Simulation summary

lead hafnium sulfide (Pb2HfS4) (space group #55)
functional: r²SCAN+rVV10
volume: 24.5 Å³ per atom

Ba3ZnV4(PO4)8 (space group #1)
functional: r²SCAN+U
volume: 13.5 Å³ per atom

cesium copper molybdenum oxide (CsCuMoO4) (space group #82)
functional: r²SCAN+U
volume: 20.7 Å³ per atom

copper manganese tantalum oxide (Cu3Mn2TaO6) (space group #12)
functional: HSE06
volume: 12.8 Å³ per atom

Au18Al17AsS36 (space group #164)
functional: B3LYP
volume: 20.5 Å³ per atom

thallium zinc rhodium selenide (TlZn2RhSe4) (space group #166)
functional: r²SCAN
volume: 22.9 Å³ per atom

LiV4O10 (space group C2/m)
functional: r²SCAN
volume: 12.7 Å³ per atom

magnesium niobium oxide (Mg2Nb2O7) (space group #12)
functional: HSE06
volume: 13.5 Å³ per atom

MoSi7Se8S7Cl (space group P1)
functional: r²SCAN+rVV10
volume: 25.1 Å³ per atom

Y3Pa3Ge2Si9 (space group Pmm2)
functional: r²SCAN
volume: 19.5 Å³ per atom

TlCaAl3Si5O16 (space group P-1)
functional: r²SCAN+rVV10
volume: 13.8 Å³ per atom

hafnium zinc lead carbide (Hf4ZnPb2C2) (space group #160)
functional: r²SCAN
volume: 19.4 Å³ per atom